r2SCAN+U predicts that triclinic Fe₅Li₂O₈ [No. 1] has a calculated E_g (direct) of 2.05 eV.
DFT-r2SCAN gives monoclinic CaO₆V₂ [No. 12] (spin polarization neglected) a calculated E_g (direct) of 3.05 eV.
DFT-HSE06 gives monoclinic LaO₄Sb [No. 15] a calculated E_g (direct) of 4.16 eV.
DFT-r2SCAN predicts that cubic Cs₂F₆LiSc [No. 225] has a magnetic moment per atom of 0.00 μ_B/atom.
DFT-PBE gives orthorhombic BBeTa₂ [No. 38] an atomic volume of 12.1 Å^3/atom.
DFT-PBE gives tetragonal NiSc₂Si₂ [No. 127] an atomic volume of 16.1 Å^3/atom.
r2SCAN+rVV10 gives HgAu2SiTe4 [I-4] a magnetic moment per atom of 0.00 μ_B/atom.
DFT-r2SCAN predicts that BaLaCuSe3 [Cmcm] has a ΔH_f of -1.87 eV/atom.
r2SCAN+rVV10 predicts that Ag2Cu2O3 [I41/amd] has a D_calc of 7.13 g/cc, an energy above the lowest-energy combination of other phases of 18 meV atom⁻¹ and an atomization energy per atom of 3.83 eV/atom.
DFT-r2SCAN gives Ta3Mn3BeSi2 [P-62m] a maximum atomic magnetic moment μ_max of 2.99 Bohr magnetons, a magnetisation μ_0M of 0.75 T, an absolute DOS spin polarization at E_F of 28 % and a magnetic energy difference ΔE = E_other − E_FM (lowest-energy other order) of 18.6 meV per magnetic atom.
DFT-r2SCAN predicts that tetragonal N₆Ra [No. 97] has a D_calc of 4.00 g/cc, an energy above the lowest-energy combination of other phases of 46 meV atom⁻¹ and an atomization energy per atom of 4.49 eV/atom.
DFT-r2SCAN predicts that tetragonal AlLiN₄Si₂ [No. 82] has a shear modulus G of 133.7 GPa and a Young's modulus E of 329 GPa.
DFT-PBE gives Be7Se2Br10 [C222] an atomic volume of 23.3 Å^3/atom.
DFT-r2SCAN gives L12 HfAl3 [Pm-3m] a D_calc of 6.43 g/cc, an energy above the lowest-energy combination of other phases of 30 meV atom⁻¹, an atomization energy per atom of 4.69 eV/atom and a Fermi-level density of states of 0.41 per eV per atom. When HfAl3 (I4/mmm) is measured, the density is 6.31 g/cm³ (X-ray).
DFT-HSE06 predicts that Ni2Mn3O8 [C2/m] has a maximum atomic magnetic moment μ_max of 2.58 Bohr magnetons, a magnetisation μ_0M of 0.45 T and a magnetic energy difference ΔE = E_other − E_FM (lowest-energy other order) of -55 meV per magnetic atom.
r2SCAN+rVV10 predicts that NaFeBr4 [P212121] has a calculated band-gap energy of 1.76 eV.
r2SCAN+U+rVV10 predicts that monoclinic Br₄CrFe [No. 14] has a magnetic moment per atom of 0.00 μ_B/atom.
DFT-PBE gives perovskite CeFeO₃ a calculated E_g (direct) of 0.26 eV.
DFT-HSE06 gives trigonal CaSn₃Sr₅ [No. 156] a calculated E_g (direct) of 0.91 eV.
r2SCAN+D3 gives orthorhombic Cu₃PSe₄ [No. 31] a magnetic moment per atom of 0.00 μ_B/atom.
DFT-HSE06 predicts that CuGaI2Br2 [C2] has a calculated E_g (direct) of 3.11 eV.
DFT-PBEsol gives Ba2CdWO6 [I4/m] a magnetic moment per atom of 0.00 μ_B/atom.
DFT-r2SCAN predicts that NaLi2ScBi2 [P-3m1] has a magnetic moment per atom of 0.00 μ_B/atom.
DFT-r2SCAN gives LuYIr8B8 [P-4m2] a magnetic moment per atom of 0.00 μ_B/atom.